Simulation summary

NbGe (#225) / SevenNet-0 (machine-learned potential) / average volume per atom: 17.7 Å³/atom